crystal, space group, theory, result
C₁₃H₁₁ClCuN₃, Cmc2₁, r2SCAN+rVV10, E_f -0.09 eV/atom
ZrPt₂Au, I4̄m2, r2SCAN, mean Bader atomic volume of zirconium 12.0 Å3; mean Bader atomic volume of platinum 18.7 Å3; mean Bader atomic volume of gold 18.0 Å3